ATO-type SiO2 at 295 K and 8 bar, CF4 alone; PBE-D4; guest diffusion barrier: 1.11 RT